r2SCAN run on FeRh4AgGa2 (space group P4/mmm) finished: theoretical band gap = 0.0 eV
r2SCAN run on Ca2GaSi (space group Amm2) finished: theoretical band gap = 0.0 eV
r²SCAN+rVV10 run on Fr2RbGdCl6 (space group Fm-3m) finished: theoretical band gap = 4.7 eV
HSE06 run on CsF4 (space group P2_1/c) finished: theoretical band gap = 4.1 eV
HSE06 run on CsTl(SeH)2 (space group I4/m) finished: theoretical band gap = 2.5 eV
r2SCAN run on Sr5Pd6P6 (space group Pmma) finished: theoretical band gap = 0.0 eV
HSE06 run on Sr2GaAlSe5 (space group Cmc2_1) finished: theoretical band gap = 2.3 eV
HSE06 run on Sr2Cr2F10·H2O (space group Cmce) finished: theoretical band gap = 5.2 eV